Calculated properties

With LDA, we obtain for Ca1 Mg1 O5 Zn3 [Imm2] a mean atomic volume of 12.3 A^3/atom.
Calculations on beta-moly disilicide (+1.2% (10-10) biaxial strain) with BEEF-vdW yield a ΔE vs. the undeformed cell of 5.575 meV/atom and a half-trace of the in-plane stress tensor (compression negative) of 5.619 GPa.